Calculated properties

We ran rev-vdW-DF2//PBE0-D3(BJ) on the gas-phase reaction SiBr3Cl → SiBr3 + Cl (remark: not checked against measurements) and found that its reaction enthalpy at 298 K is 416.6 kJ/mol. We ran PBE0-D3(BJ) on the gas-phase reaction Ta(NMe2)5 + HF → TaF(NMe2)4 + HNMe2 (remark: not checked against measurements) and found that its reaction enthalpy at 298 K is -108.2 kJ/mol and its reaction entropy at 298 K and 1 bar is 51 J/(mol K). When the gas-phase reaction Hf(CH3O)(MeCp)2(CH3) → Hf(MeCp)2(CH3) + CH3O is calculated with r2SCAN+rVV10//PBE0-D3(BJ) (remark: not checked against measurements), the reaction enthalpy at 298 K is 427.2 kJ/mol. When the gas-phase reaction SiH2(NHtBu)2 → Si(NHtBu)2 + H2 is calculated with ωB97M(2)//PBE0-D3(BJ), the reaction enthalpy at 298 K is 126.5 kJ/mol.